First-principles data

Within SCAN, Ga2Al2As3P (space group Pm) (remark: doubtful: it includes the strain energy of another functional's geometry) is found to have a GaAlAs2–GaAlP2 mixing energy (Pmn21 endmembers as reference) of -0.138 meV per atom.